First-principles data

Q: What does r2SCAN+rVV10 give for a 2-atom Ru cluster on TiN(111), with a full layer of O in the places of the next N (lowest form found, unreacted with the surface) (remark: this method missed its lab check; rests on an intact structure that is metastable against reacting with the surface; its magnetic state differs between methods; an idealized termination)?
A: The E_b = [n E_adatom/slab − E_cluster/slab − (n − 1) E_slab]/n is -0.15 eV, the single-atom removal energy, referenced to an isolated adatom on the surface is -0.29 eV, the E_form per atom (vs. bulk metal) is 3.93 eV and the E_b/n relative to isolated gas-phase atoms (positive = bound) is 2.74 eV.

Task: estimate the rev-vdW-DF2 result for a 4-atom Mo cluster on Si(111), with one CH3 on each top Si atom (lowest form found, unreacted with the surface) (remark: the same calculation in r2SCAN+rVV10 missed its lab check; an atom lies within the surface; includes the cost of raising sunken adatoms to the surface; rests on an intact structure that is metastable against reacting with the surface).
Answer: E_b = [n E_adatom/slab − E_cluster/slab − (n − 1) E_slab]/n 0.57 eV and single-atom removal energy, referenced to an isolated adatom on the surface 2.18 eV

Task: estimate the DFT-PBEsol result for a 5-atom tantalum cluster supported on hydroxylated α-Al2O3(0001) bearing 15.3 bridging OH per square nanometre (best structure from the search, no reaction with the substrate) (remark: the same calculation in r2SCAN+rVV10 missed its lab check; rests on an intact structure that is metastable against reacting with the surface).
Answer: E_b = [n E_adatom/slab − E_cluster/slab − (n − 1) E_slab]/n 4.08 eV, single-atom removal energy, referenced to an isolated adatom on the surface 5.45 eV, E_form per atom (vs. bulk metal) 3.22 eV, E_b/n relative to isolated gas-phase atoms (positive = bound) 5.71 eV and splitting energy into 3-atom + 2-atom adsorbed clusters 7.03 eV